First-principles data

With PBEsol, we obtain for Zn2CdPbSe4 (space group #156) a mean electron effective mass of 0.65 m_e.

Calculations on Zn4MnSe4Te (space group I-4) with PBEsol yield a mean electron effective mass of 0.08 m_e.

With HSEsol, we obtain for LaOH (space group F-43m) a mean electron effective mass of 0.73 m_e.

Calculations on AgNaI6 (space group #2) with PBEsol yield a mean electron effective mass of 0.79 m_e.

Calculations on C2H8ClN (space group #12) with rVV10 (remark: doubtful) yield a mean electron effective mass of 1.06 m_e.

Calculations on C2HgN2Te2 (space group #12) with TASK yield a mean electron effective mass of 0.59 m_e.

Calculations on TlCaO6I (space group #149) with r2SCAN yield a mean electron effective mass of 0.42 m_e.

With PBEsol, we obtain for 2H-YCuO2 (space group P63/mmc) (+1.2% biaxial strain in the (10-10) plane) (remark: doubtful) a mean electron effective mass of 0.78 m_e.

With LDA, we obtain for tetragonal SiS2 (space group #122) a mean electron effective mass of 0.53 m_e.

With PBEsol, we obtain for PbCdTl2S4 (space group #121) a mean electron effective mass of 0.41 m_e.

With vdW-DF2, we obtain for C10H10Br2CdN6O2 (space group #2) (at the lattice parameters of C10H10Cl2CdN6O2) (remark: doubtful) a mean electron effective mass of 3.69 m_e.

With LDA, we obtain for MgSiO3 (space group #14) ((100) plane strained biaxially by +1%) a mean electron effective mass of 0.43 m_e.

With LDA, we obtain for Sn2CdPb5S8 (space group #8) (remark: doubtful) a mean electron effective mass of 0.19 m_e.

Calculations on TeO3 (space group #114) (P = 2 GPa) with r²SCAN+D3(BJ) yield a mean electron effective mass of 0.35 m_e.

With r²SCAN+D3(BJ), we obtain for C2H8N2 (space group P21/c) (at 3 GPa) a mean electron effective mass of 0.58 m_e.

With r²SCAN+rVV10, we obtain for C7H10Se5 (space group P1) (remark: doubtful) a mean electron effective mass of 3.82 m_e.

Calculations on LuNa3Cl6 (space group #146) with HLE17 yield a mean electron effective mass of 2.64 m_e.

With r²SCAN+rVV10, we obtain for orthorhombic GeSe (-0.75% strain applied along the [010] axis) a mean electron effective mass of 0.25 m_e.

With mBJ, we obtain for AlGa2P3 (space group #8) ((010) plane strained biaxially by +1%) a mean electron effective mass of 0.33 m_e.

With GAM, we obtain for ordered Mg0.25Cd0.5Zn0.25S (space group #111) a mean electron effective mass of 0.21 m_e.

Calculations on La2MgGeO6 (space group #148) with vdW-DF-cx yield a mean electron effective mass of 2.21 m_e.

With rev-vdW-DF2, we obtain for InPO (space group C2/m) a mean electron effective mass of 0.22 m_e.

With r²SCAN+D3(BJ), we obtain for NO (space group P21/c) (remark: doubtful: it relaxed to a cell whose proportions differ from the given one's by over 8%) a mean electron effective mass of 3.04 m_e.

With PBEsol, we obtain for Pb4MgSSe4 (space group #87) ((001) plane strained biaxially by +1%) a mean electron effective mass of 0.19 m_e.